Calculated properties

K2NiF4-type Ca<sub>2</sub>SiO<sub>4</sub>, (1 0 0) surface plane, 5.3-Å-thick slab / HSE06 / avg. NN distance r<sub>NN</sub> 1.922 Å / separation of the film's two opposite outermost atomic planes 3.710 Å / minimum distance between any two atoms 1.695 Å
GeCu2O4 (space group C2/c), Ag substituting for Cu, 1 in 8 / r²SCAN / lattice constant a 7.924 Å / lattice parameter b 7.926 Å / lattice parameter c 6.313 Å / average distance from the dopant site to its 4 nearest neighbors 2.112 Å / atomic volume change ΔΩ/Ω<sub>0</sub> 2.982 %
Ca2CoO3 (space group Immm) / HSE06 (remark: doubtful) / calculated bandgap 2.42 eV
monoclinic SiS<sub>2</sub> (space group P2<sub>1</sub>/c), In<sub>Si</sub>, In doping level: 12.5% / r2SCAN0 / calculated largest eigenvalue gap in the neighborhood of the Fermi level 3.155 eV / calculated energy separation between the highest filled and lowest empty states 1.117 eV / total magnetization of the cell 1 μ_B / maximum spin magnetic moment on a single atom 0.384 μ_B
tetragonal WIr<sub>8</sub> (space group I4/mmm) / r²SCAN / ΔE<sub>f</sub> -0.16 eV atom⁻¹
Rb4KH5 (space group R-3m) / r2SCAN50 / calculated largest eigenvalue gap in the neighborhood of the Fermi level 6.477 eV / calculated energy separation between the highest filled and lowest empty states 6.477 eV
BeCd4S5 (space group I-4) / mTASK / directionally averaged hole effective mass (harmonic mean) 0.492 mₑ
BeGaAlSe4 (space group I-4), Pb substituting for Al, 1 in 8 / LMBJ / maximum spin magnetic moment on a single atom 0.156 μ_B